Calculated properties

DD-RSH-CAM gives interstitial Au in Al₄Sb₃As (space group #215) (alloy with ordered site occupancies) (remark: a lower state may be missing; a charge may not be stable; this method missed its lab check on levels) a zero phonon line (hole capture at charge 0) of 1.05 eV, a relaxation energy (hole capture at charge 0) of 0.10 eV, a mean phonon energy (hole capture at charge 0) of 24 meV, a classical barrier to nonradiative capture (hole capture at charge 0) of 2.24 eV, an emission peak if radiative (hole capture at charge 0) of 0.95 eV and an emission width at 300 K (hole capture at charge 0) of 0.18 eV.
r²SCAN gives Mo substituting for Ni at the Σ3 (112)[1-10] symmetric tilt grain boundary in CsCl-type NiAl (one solute atom per 0.80 nm²) (remark: not checked against measurements) a free-surface segregation energy from a substitutional site in bulk NiAl (negative if bound) (solute at its most stable site on either fracture surface) of -0.21 eV.
r2SCAN+rVV10 on r2SCAN geometries gives ruthenium interstitial in amorphous MgAl₂O₄ (charge q = +1, E_F − E_VBM = E_g/2, mean of the per-cell minimum-energy sites) (remark: not checked against measurements; a learned potential made the glass) a solution energy (against bulk Ru) of 3.98 eV and a solution energy (against a free Ru atom) of -2.69 eV.
RPBE on rescaled r2SCAN geometries gives (100) cleavage through a layer of substitutional Ti on Mo sites in Mo (space group #229) (2.52 Ti atoms/nm² (1 per 4 primitive surface cells), charge-neutral supercell, cleaved between atomic layers 1.58 Å apart) (remark: the same calculation in r2SCAN missed its lab check; may be of another magnetic state) a change in the relaxed work of separation per Ti atom (its segregation energy from the crystal to the new surface, negative if it embrittles) of -0.07 eV and a relative change in the relaxed work of separation (from the pure crystal's) of -0.5 %.
DD-RSH-CAM predicts that interstitial Ti in HfSiO₄ (space group #141) has a distance from the Ti atom to its nearest neighbour, O (charge -3) of 2.03 Å.
DD-r2SCAN predicts that a Cd vacancy in zinc-blende CdTe (space group #216) (total magnetic moment 1 μB for q = -1 and 0 μB for q = -2) (remark: one charge is never the lowest (negative U); from an extrapolated curve; such values missed their lab check) has a relaxation energy (charge -1, from the geometry of charge -2) of 0.19 eV and a Huang Rhys factor (charge -1, from the geometry of charge -2) of 28.
r2SCAN on r2SCAN+rVV10 geometries predicts that reacted aniline (split into C6H6N (on Si) and H (on N)) on clean β-Si₃N₄(101̄0) surface (adsorbate coverage of 0.76 per nm²) (remark: other products may be lower) has a shift of the vacuum level by the adsorbate (relative to the adsorbate-free surface) of -1.34 eV.
PBEsol on r2SCAN+rVV10 geometries predicts that a shorted capacitor of tetragonal (P4mm) PbTiO3 (001) between SrO-ended SrRuO3(001) electrodes (17 cation planes thick, ending in TiO2, cubic perovskite SrRuO3 strained to fit the film, abrupt single-domain model, with Al in place of all the outermost cations at its top interface, polarized toward the top interface, reached by spontaneous reversal from the opposite polarity) (remark: not checked against measurements; sensitive to spin; carriers spilled into the film in r2SCAN+rVV10, so barriers and fields reflect a pinned band edge, not the interface; sensitive to spin in the reference capacitor; a band edge is near the Fermi level in r2SCAN+rVV10, so carriers may spill into the film in the reference capacitor) has a shift of the top interface's electron barrier from the stoichiometric interface's (with the stoichiometric capacitor polarized the opposite way) of -0.38 eV.
r²SCAN gives an O atom (bonded to 2 In and 2 Zn; 2.91 Å from the defect) at an O vacancy holding two H (charge 0; as two H on metals; the missing O was bonded to 2 In and 1 Zn; nearest metals Zn at 1.9 Å, In at 2.2 Å, In at 2.4 Å, Zn at 3.2 Å and In at 3.4 Å) in amorphous indium-zinc oxide (5:1 In:Zn) (remark: not checked against measurements; a learned potential made the glass; the structure isn't a minimum in HSE06; with the core hole its sign may differ) an initial-state O 1s binding-energy shift (relative to its element's mean in the defect-free film) of 0.08 eV and an initial-state O 1s binding-energy shift (relative to the same atom without the defect) of 0.40 eV.
r2SCAN on r2SCAN+rVV10 geometries predicts that an O atom (in ClMoO2; bonded to Mo; one of 2 alike) of the adsorbed product of the step C-H* + MoO2Cl2 → C-MoO2Cl* + HCl on hydrogen-terminated diamond(111) with one H per top C atom (adsorbate coverage of 1.14 per nm²) (remark: the product may have lower forms) has a Bader charge of O (ground state) of -0.79 e.
LAK with a full core hole on r2SCAN geometries predicts that an O atom (of a hydroxyl; neighbours Ga at 1.91 Å (which has 4 O), Ga at 1.98 Å (5 O), In at 2.50 Å (6 O); H at 0.983 Å; 0.98 Å from the defect) at interstitial H (charge +1; as a hydroxyl; nearest metals Ga at 2.4 Å, Ga at 2.5 Å, Ga at 2.8 Å, Ga at 2.8 Å and In at 3.2 Å) in amorphous In-Ga-Zn oxide (In:Ga:Zn = 2:3:1) (1 eV broadening, energy scale calibrated to ZnO's measured peak) (remark: not checked against measurements; a learned potential made the glass) has a peak cross-section of the O K-edge absorption (1st of 2 peaks) of 1.37 Mb and a peak cross-section of the O K-edge absorption (2nd of 2 peaks) of 1.31 Mb.
PBEsol ΔSCF on HSE06 geometries predicts that an O atom (bonded to 1 Si at 1.60 Å and 1 Hf at 2.04 Å with an angle of 124°; 2.7 Å from the defect's centre; 0.5 Å into the amorphous SiO2 from the SiO2/HfO2 interface nearest the channel's upper face) at interstitial O (charge -2; 3.1 Å into the amorphous SiO2 from the SiO2/HfO2 interface nearest the channel's upper face) in a stack of HfO2/SiO2 on Si(001) (remark: atoms' shifts narrowly missed their lab check; one small model of the interface; includes a wider rearrangement of the stack; atoms move off their sites) has a core-level O 1s binding-energy shift (relative to the same atom without the defect) of -1.89 eV, an initial-state part of the O 1s shift (relative to the same atom without the defect) of -1.20 eV and a final-state (screening) part of the O 1s shift (relative to the same atom without the defect) of -0.69 eV.
rev-vdW-DF2 gives an ordered monolayer of the alkyne C20H38 (Si-H* + R-C≡CH → Si-CH=CHR*, R = octadecyl) on Si(110), with one H on each top Si atom (3.19 molecules per nm², 2 per cell) a number of gauche bonds in the tails of 0 per cell, a mean number of bonds to the surface of 1 per molecule and a mean bond length from the molecule's C to the surface's Si of 1.87 Å.
PBEsol on HSE06 geometries gives Al substituting for Ga neighboring Zn substituting for Ga in β-Ga₂O₃ (space group #12) (charge +1, spin 1, on the Ga site with 4 O at a mean 1.84 Å and the Ga site with 6 O at a mean 2.00 Å, about C1 symmetry, nucleus: Ga with 4 O at 1.81 to 1.91 Å, 4.82 Å from the atom with the most spin) (remark: the isotropic part lacks core polarization) an isotropic ⁶⁹Ga hyperfine coupling a of -26.2 MHz and an axial ⁶⁹Ga hyperfine coupling b (A∥ = a + 2b) of 0.53 MHz.
r2SCAN+rVV10 gives the etch step (*O)SiF3 + HF(g) → *OH + SiF4(g) (HF breaking the last Si-O back bond; once the site has reacted with 2 HF) on α-cristobalite SiO₂(101) with a surface NH₂ density of 4.9 nm⁻² (1.63 nm² supercell) (remark: the surface is metastable, as it has a lower form) a highest occupied level of the slab (after the step, with any gaseous product gone, relative to vacuum) of -6.01 eV, a lowest unoccupied level of the slab (after the step, with any gaseous product gone, relative to vacuum) of -0.55 eV and a change in the cell's outward dipole (after the step, with any gaseous product gone, from the surface before the step) of 0.24 e Å.
B3LYP-D4/C-PCM with no outer waters gives the AsO₃(C₂H₃O₂)²⁻ ion in water solution (tetrahedral, singlet, ligand bound by 1 carboxyl O; ligand, in any protonation state: acetate) a bond length from As to the ligand's carboxyl O of 1.921 Å and a bond length from As to oxo of 1.674 Å.
DD-PBE0 on HSE06 geometries predicts that Li substituting for Al neighboring Si substituting for Al in wurtzite AlN (charge 0, spin 1/2, about C1 symmetry, nucleus: Li with 4 N at 1.93 to 2.36 Å, part of the defect, 2.36 Å from the atom with the most spin) has an isotropic ⁷Li hyperfine coupling a of -7.26 MHz, an axial ⁷Li hyperfine coupling b (A∥ = a + 2b) of 2.63 MHz, a quadrupole coupling eQVzz/h of ⁷Li of -0.38 MHz and a net spin on the atom (in its Voronoi cell) of 0.020 electrons.
HSE predicts that Be on Si's site next to Sc on Si's site in 4H-SiC (space group P63mc) (in its lowest form at each charge) (remark: it may have changed its form; not checked against measurements) has a transition level above the valence band top at -2% biaxial strain in the (001) plane (0/-1) of 0.234 eV and a transition level above the valence band top at +2% biaxial strain in the (001) plane (0/-1) of 0.615 eV.
RPBE gives InP (space group #186) (wurtzite, (0001)[11̄00] shear, all other stress components relaxed) a true shear stress (at 21% shear strain) of 4.45 GPa, a true shear stress (at 24.5% shear strain) of 4.85 GPa, a true shear stress (at 28% shear strain) of 5.12 GPa, a true shear stress (at 31.5% shear strain) of 5.27 GPa, a true shear stress (at 35% shear strain) of 5.22 GPa and a true shear stress (at 38.5% shear strain) of 4.39 GPa.
r2SCAN+rVV10 gives polar orthorhombic (Pca21) ZrO2 with Ga on 6.25% of the cation sites and compensating vacancies on 1.56% of the O sites ((001) film at 0% biaxial strain, one quasi-random Zr30Ga2O63 cell, uniform polarization reversal with oxygen crossing the cation planes, through Pbcm) (remark: not checked against measurements) a switching barrier of 128.8 meV per formula unit, an energy of the reversed state relative to the start, with the dopants left in place of 10.1 meV per formula unit and a spontaneous polarization (half the charge switched along c) of 71.6 μC/cm².
r²SCAN predicts that an In atom (with a share of the trapped electrons; neighbours O at 2.06, 2.12, 2.18 and 2.38 Å; nearest metal In at 2.71 Å; 3.91 Å from the defect) at interstitial H (charge -1; as a hydroxyl; nearest metals In at 2.4 Å, Ga at 2.6 Å, In at 2.6 Å, In at 2.7 Å and In at 2.8 Å) in amorphous indium-gallium oxide (3:1 In:Ga) (remark: such values missed their lab check, which had only other elements; a learned potential made the glass; it may ionize in a larger cell; metals trap two of the electrons, and in HSE06 such forms are almost never as stable as charge +1) has a quadrupole coupling C_Q of ¹¹⁵In of -247 MHz and a field-gradient asymmetry η of 0.36.
DD-PBE0 predicts that vacant O site in amorphous In–Sn–Zn oxide (In:Sn:Zn = 4:1:1) (site-averaged) (remark: a learned potential made the glass; not checked against measurements; some of its traps are shallow in r2SCAN, and may ionise in a larger cell; leaves out sites that trap nothing; at some sites another trap is over 1 eV lower) has a transition level below conduction band (+2/0) of -0.38 eV, a transition level below conduction band (+2/0, after any downhill hop at each charge) of -0.55 eV and a transition level below conduction band (+2/0, with both charges kept at one site) of 0.00 eV.
optB88-vdW//rev-vdW-DF2 gives Rh(EtCp)(CO)2 adsorbed on Rh(111) precovered with 7.6 O per nm² (1.57 nm² surface supercell) (remark: the same calculation in rev-vdW-DF2 missed its lab check on clean surfaces; the layer rearranges into a higher form than its reference, and a lower one may exist; the layer has a lower arrangement that the search missed; the search may have missed a lower arrangement of the layer) an adsorption energy (negative if bound) of -2.52 eV.
r2SCAN+rVV10 gives the Ruddlesden-Popper phase Sr₃Ti₂O₇ (0% biaxially strained (001) film, I4/mmm structure, axes as in the high-symmetry RP parent cell, a ≤ b) (remark: this method missed its lab check; r2SCAN+rVV10 missed a lab check of how strain shifts anatase's soft mode) a soft-mode share of the ionic permittivity along a of 0.26 and a soft-mode share of the ionic permittivity along b of 0.26.